Simulation summary

- In4S5Se [C2], (100) surface, 19.5 Å film: DFT-PBE VBM depth below vacuum 5.96 eV
- Ni$_2$CoSi$_6$ (001) surface [Immm, #71], thickness t = 17.1 Å: DFT-PBE mean nearest-neighbor separation 2.316 Å, vertical distance between the film's topmost and bottommost nuclei 15.27 Å, shortest interatomic distance d$_{min}$ 2.262 Å
- ordered Ge$_{0.875}$Si$_{0.125}$ [P3m1, #156], manganese-on-silicon substitution, substitution level 1/4: DFT-PBEsol (remark: doubtful) substitution energy E$_{sub}$ 1.75 eV
- HgMnTe$_2$ [R3m, #160]: DFT-PBEsol (remark: not the ground state) net magnetization 1.23 μB per atom
- zinc-blende silicon carbide (110) surface, hydrogen-terminated film, 10.8 Å thick: DFT-PBEsol E$_{surf}$ with the bulk solid and H$_2$ molecules as reference states -0.045 J/m2
- ordered AlP$_{0.4}$As$_{0.6}$ (11$\bar{2}$0) surface [R3m, #160], thickness t = 8.0 Å: PBE+D4 (remark: doubtful: it includes the strain energy of another functional's geometry) surface energy γ 0.98 J/m2
- germanium monoselenide, two-dimensional structure: DFT (LDA) VBM depth below vacuum 4.39 eV
- PtAlMo$_6$ [Pm$\bar{3}$, #200]: DFT-PBEsol electronic density of states near the Fermi level (within about 0.4 eV) 0.657 states/eV per atom
- β-gallium(II) selenide, two-dimensional structure, 4 ML: PBE+D3(BJ) mean nearest-neighbor separation 2.459 Å, thickness t measured between outermost atomic centres 28.75 Å, mean interlayer d-spacing 7.978 Å
- ordered Sn$_{0.625}$Ge$_{0.375}$ [P$\bar{4}$3m, #215]: GFN1-xTB (tight binding) atomic volume 29.6 Å3/atom
- GeSiO4 [P-421m], (100) surface, 4.3 Å film: DFT-PBE conduction band minimum below the vacuum level 5.39 eV
- MoTaS$_3$Se [P3m1, #156], neutral selenium-on-molybdenum antisite defect, simulation box of 24 atoms: rev-vdW-DF2 average outward relaxation of the first-neighbor shell around the defect 0.110 Å, maximum host-atom displacement 0.154 Å